InGaAsSb in Cm, (010) surface, 4.3 Å film
functional: DFT-PBEsol
ionization potential: 5.00 eV

Fr3OI in P63/mmc, (10-10) surface, 7.0 Å film
functional: DFT-PBEsol
ionization potential: 3.40 eV

Sr2GeO4 (110) in P21/m, No. 11, slab thickness = 7.9 Å
functional: DFT-HSE06
ionization potential: 5.00 eV

Sc4GaN5 in Immm, (010) surface, 6.7 Å film
functional: SCAN+rVV10
ionization potential: 4.00 eV

Hf2PtSe3Te3 in Cm, No. 8, nanosheet, 2L
functional: r²SCAN+D3(BJ)+SOC
remark: doubtful: the cells may differ in a second way, such as a distortion that only some of them made, so their differences needn't come from the stated change
ionization potential: 4.68 eV

IrBiO4, (001)-oriented film, ~7 Å thick, indexed on the ordered crystal's axes, outermost Bi replaced by As
functional: DFT-HSE06
ionization potential: 6.39 eV

Mg2GeSiO6 in P21/c, (010) surface, 5.0 Å film
functional: DFT-r2SCAN
ionization potential: 6.33 eV

BaZnO2 (010) in Pna21, No. 33, slab thickness = 11.0 Å
functional: HSE12
ionization potential: 4.80 eV